Q: What does r²SCAN give for PbSiGe6C2 in Pmm2 (superlattice with 2/2 periodicity)?
A: The volume per atom is 19 Å³ per atom.

Task: estimate the r²SCAN result for KRuO3 in Pm-3m.
Answer: volume per atom 12 Å³ per atom